[DD-PBE0 on HSE06 geometries] HfO2 (Pca21), Ta on Hf's site next to interstitial H, charge -1, spin 1/2, about C1 symmetry, nucleus: Ta with 1 H at 1.82 Å and 7 O at 2.02 to 2.73 Å, part of the defect and with the most spin (remark: the electron may be partly the host's own): ∫(ρ↑ − ρ↓) dV over the atom's Voronoi cell = 0.663 electrons